Simulation summary

compound	system	functional	remark	molecular adsorption energy (negative if bound) [eV]
amorphous SiO2 with 4.1 OH per nm²	MoF6 adsorbed on a full inhibitor layer of bis(dimethylamino)dimethylsilane (bound by SiMe2(NMe2)2 + H* → SiC4H12N* + C2H7N; 2.1 per nm²), 1.45 nm² cell	rev-vdW-DF2//r2SCAN+rVV10	not checked against measurements; one patch of a glass that a learned potential made; the slab has a lower form	-0.60